Computed values

[r²SCAN+rVV10] bare Ta(110), surface Ta atom (bonded to 10 Ta, and to O of the adsorbate; 0.1 Å above the adsorbate-free surface's top heavy atom; one of 3 alike) beside reacted CO2 (split into CO (on Ta) and O (on Ta)), coverage 0.81 per nm² (remark: other products may be lower): shortest bond length Ta-Ta = 2.80 Å, longest bond length Ta-Ta = 3.31 Å, bond length Ta-O (to the adsorbate) = 2.05 Å